Computed values

When the (10-10) surface of TlCoCl3 [P63/mmc] (17.6 Å film) is calculated with PBEsol, the surface energy is 0.07 J/m2.

We ran r2SCAN+rVV10 on SbVO4 [I41/a] and found that its volume is 11.9 Å³/atom.